Calculated properties

With r2SCAN, we obtain for a (11-21)-oriented CuNi4La surface in P-6m2, #187 a work function of 3.74 eV.
With r2SCAN's bands fitted to HSE06's (with spin-orbit coupling), we obtain for zinc blende Ge0.5Si0.5 in F-43m, #216 a band gap of the bands used, in HSE06 with spin-orbit coupling of 1.04 eV.
With r2SCAN+rVV10, we obtain for a (100)-oriented SnAg2TeSe2 surface in Cmc21, #36 a surface energy of 0.28 J/m2.
With r2SCAN, we obtain for LaIr2Al2 in P4/nmm a shear modulus of 46 GPa and a Young's modulus of 124 GPa.
Calculations on InAu3Ag6 in P21/m, #11 with G0W0@r2SCAN yield an inelastic mean free path of electrons at 5 eV by G0W0 of 3.43 nm.
With r2SCAN, we obtain for LiY2AlO in P4/mmm a magnetic moment of 0.00 μB/atom.
Calculations on Ta2NiMg2O8 in C2/m, #12 (temperature: 300, grain: 50) with r2SCAN yield a share of the heat-carrying phonons' scattering that is by four-phonon collisions at 300 K by the Boltzmann equation in r2SCAN of 9.9 %, a free path beyond which half of the heat is carried at 300 K by the Boltzmann equation in r2SCAN of 38.7 nm and a share of the lattice thermal conductivity in r2SCAN at 300 K that is left in grains of 50 nm of 52.6 %.
Calculations on Rh4SrSb2 in P42/mnm, #136 with r2SCAN+rVV10 yield a magnetic moment of 0.00 μB/atom.
Calculations on AlLa2Si3 in Imm2, #44 with r2SCAN yield a magnetic moment of 0.00 μB/atom.
Calculations on CoTcTi2 in Fm-3m, #225 with r2SCAN yield a magnetic moment of 0.00 μB/atom.
With r2SCAN+rVV10, we obtain for Cu3Tb7Te12 in P1, #1 (remark: 4f moments left out) a magnetic moment of 0.00 μB/atom.
Calculations on Zr3O in R-3c, #167 with r2SCAN, intrinsic part, bands filled at 300 K yield a spin Hall conductivity in r2SCAN of -103 ħ/e S/cm.